Calculated properties

| compound | symmetry | system | theory | remark | VBM depth below vacuum [eV] |
|---|---|---|---|---|---|
| orthorhombic KRb₂OCl (1 0 0) | Cmcm, no. 63 | 8.2 Å film | r2SCAN meta-GGA | - | 1.7 |
| monoclinic Sc₄BBrCl₄ (0 1 0) | C2/m, no. 12 | 3.6 Å film | DFT (PBEsol) | - | 3.0 |
| tetragonal Hg₂SeTe (1 1 0) | I-42d, no. 122 | 6.7 Å film | HSEsol | - | 5.6 |
| monoclinic AlGa₂P₃ (1 0 0) | C2, no. 5 | 5.8 Å film | DFT (PBEsol) | - | 5.5 |
| monoclinic Sb₆S₄Te₅ | Cm, no. 8 | two-dimensional crystal, 2 layers | HSE06+D3(BJ) | doubtful | 5.1 |
| trigonal CaGeSeO₆ (11-20) | P312, no. 149 | 9.8 Å film | MS0 | - | 7.4 |
| In2GaAlTe4 | C2 | (100) surface, 7.0 Å film | WC | - | 5.1 |
| orthorhombic ZrPbF₆ (1 1 0) | Cmme, no. 67 | 9.3 Å film | r2SCAN+rVV10 | - | 8.8 |
| monoclinic SnZnAsSb (0 1 0) | Cc, no. 9 | 12.9 Å film | DFT (PBEsol) | - | 4.6 |
| monoclinic Ag₂MgSiSSe₃ (0 1 0) | Cm, no. 8 | 16.2 Å film | DFT (PBEsol) | - | 5.8 |
| WSTe | - | two-dimensional crystal | HSE06 hybrid DFT | - | 5.3 |
| orthorhombic-I HfO2 | Pbca | (010) surface, 5.0 Å film | N12 | - | 7.1 |
| tetragonal KRb₄F₅ (1 1 0) | I4/m, no. 87 | 12.4 Å film | r2SCAN meta-GGA | - | 5.8 |
| Cd2SiO4 | Fddd | (001) surface, 11.8 Å film | r2SCAN meta-GGA | - | 7.0 |
| SrTcO3 | C2/m | (100) surface, 18.2 Å film | HSE06 hybrid DFT | - | 4.2 |
| orthorhombic BiCaLi (1 0 0) | Pnma, no. 62 | 11.5 Å film | DFT (PBEsol) | doubtful: the cell's symmetry or starting geometry may have kept it from a lower structure | 3.4 |